DFT results

LDA predicts that LiInO [P4/mmm] ((110) in-plane biaxial strain of +0.8%) has an atomic volume of 12.8 Å^3/atom.